Computed values

Q: What does PBE+U give for a 2D form of VBr3 (both in-plane lattice constants changed by +0.5%)?
A: The largest local spin magnetic moment μ_spin is 2.134 μ_B.